DFT results

Crystal & System & Method & Remark & Result \\
\hline
vitreous Y$_2$O$_3$ & reaction Y-O + H2O → Y-OH + H-O of one molecule with one Y-O bond, at one 3.91 Å bond picked for a low transition state, with the attacked Y bonded to 5 O, and the leaving O to 3 Y at angles of 81°, 89° and 136° to the bond, in the product & r2SCAN+rVV10 & a learned potential made the glass; other bonds change too; the molecule falls apart with no barrier; the attacked bond doesn't fully break & Bader charge on the attacked Y atom 2.16 e; net atomic charge of the leaving O from Bader analysis -1.44 e; net Bader charge on the reacting molecule's O -1.37 e; partial charge (Bader) on the transferred H 0.64 e \\
vitreous Y$_2$Si$_2$O$_7$ & reaction Y-O + H2O → Y-OH + H-O of one molecule with one Y-O bond, at one 2.19 Å bond picked as typical, with the attacked Y bonded to 7 O, and the leaving O to 1 Si and 2 Y at angles of 108° and 141° to the bond, before the molecule comes & r2SCAN+rVV10 & a learned potential made the glass & Bader charge on the attacked Y atom 2.29 e; net atomic charge of the leaving O from Bader analysis -1.54 e \\